First-principles data

When Sn4Si4C5Ge3 [P3m1] (biaxial ε∥ = +1.2%, (0001) plane) is calculated with rev-vdW-DF2, the near-Fermi-level density of states (DOS, window half-width ≈ 0.4 eV) is 0.158 states/eV per atom, the strain energy is 3.295 meV/atom and the mean in-plane stress σ∥ (positive = tensile) is 2.560 GPa.
We ran AM05 on AlB2N3 [Cmc2_1] (at p = 4 GPa) and found that its harmonic mean of the directional hole effective masses is 1.262 m_0.
We ran GGA-PBE on YNbPtZn [Pm] (biaxial ε∥ = +0.5%, (001) plane) and found that its near-Fermi-level density of states (DOS, window half-width ≈ 0.2 eV) is 0.885 states/eV per atom, its average Fermi velocity is 2.554 10⁵ m/s, its strain energy is 0.333 meV/atom and its mean in-plane stress σ∥ (positive = tensile) is 0.643 GPa.
When GeSi3O8 [Immm] (sheared by +3% between the [010] and [001] axes) is calculated with HSE, the calculated band-gap energy is 5.4 eV.
When CdZnO2 [P4/mmm] (at p = 1 GPa) is calculated with r²SCAN+rVV10, the atomic volume is 12 Å³/atom.
When Ba2ScTaO6 [Pmm2] (biaxial ε∥ = -3%, (010) plane) is calculated with MACE-MPA-0 (machine-learned potential), the strain energy is 25.84 meV/atom and the mean in-plane stress σ∥ (positive = tensile) is -10.45 GPa.
We ran RPBE+SOC on titanium mononitride and found that its E_form is -1.5 eV atom⁻¹. Experiment gives TiN (Fm-3m) a formation enthalpy of -80.5 kcal/mol, or -1.75 eV/atom (face-centred cubic).
We ran r²SCAN+D3(BJ) on α-SnO [P4/nmm] (-2% biaxial strain in the (001) plane) and found that its lattice strain Δd/d0 of the (001) planes is 1.115 %.
When L12 CrPt3 is calculated with GGA-PBEsol, the net magnetization is 0.7 μB/atom. In the lab, it shows a saturation moment per atom of 0.545 μB (Cu3Au type, 0 K, ordered state).
When Y3Sc2InN6 [P3m1] is calculated with GGA-PBEsol, the harmonic mean of the directional hole effective masses is 0.423 m_0.
When Fe2CoCu [P2/m] is calculated with EAM (force field), the G_Hill is 38.16 GPa, the Young's modulus E in the Hill approximation is 104.9 GPa, the ν_VRH is 0.374, the vL (polycrystal) is 4.756 km s⁻¹, the aggregate shear-wave velocity VS is 2.132 km s⁻¹ and the elastic Debye temperature θD is 316.5 K.
When Sn2Cd3Se4Te [I4mm] is calculated with LDA, the near-Fermi-level density of states (DOS, window half-width ≈ 0.2 eV) is 0.152 states/eV per atom.
When NbSiC2 [P-4m2] is calculated with GGA-PBEsol, the E_form is 0.2 eV atom⁻¹.
We ran PBE+U on Na4LiCoO4 [Pmn2_1] and found that its calculated band gap on the k-point mesh, which may exceed the true gap (0 if below 0.1 eV) is 1.85 eV.
We ran rVV10 on CdSn3O4 [P4mm] and found that its E_form is -1.3 eV atom⁻¹.
We ran HSEsol on a 2D sheet of NbTeSe and found that its calculated band-gap energy is 0.0 eV.
When Ga7AlN8 [Cm] (uniaxial ε_[010] = -1.5%, ε⊥ = 0) is calculated with HSE06@PBE, the calculated band-gap energy is 3.3 eV.
We ran GGA-PBE on Ti3NbAl2C2 [P-3m1] (0% unlike-species pairs, P-3m1 ordering) (remark: doubtful: it includes the strain energy of another functional's geometry) and found that its E_form is -0.7 eV atom⁻¹.
When VNb2TaC4 [R3m] (uniaxial ε_[0001] = +1.5%, ε⊥ = 0) is calculated with r²SCAN, the calculated band-gap energy is 0.0 eV.
When Nb3Co3Ge2Si [P-62m] (-2% biaxial strain in the (10-10) plane) is calculated with GGA-PBE, the net magnetization is 0.2 μB/atom.
When HfZrO4 [R-3m] is calculated with GGA-PBEsol (remark: doubtful: it includes the strain energy of another functional's geometry), the E_form is -3.5 eV atom⁻¹.
We ran PET-OMAD-S+D3(BJ) (machine-learned potential) on Bi2Sb2Se3Te3 [R3m] (+1% uniaxial strain along [11-20]) and found that its atomic volume is 28 Å³/atom.
We ran PET-OMAD-S+D3(BJ) (machine-learned potential) on CsLuS2 [P63/mmc] (+1.5% biaxial strain in the (0001) plane) and found that its strain energy is 2.903 meV/atom and its mean in-plane stress σ∥ (positive = tensile) is 1.117 GPa.
When CaCNSb [R3m] is calculated with GGA-PBEsol (remark: without LO-TO splitting), the highest-frequency Γ mode without LO–TO splitting is 1744 cm⁻¹.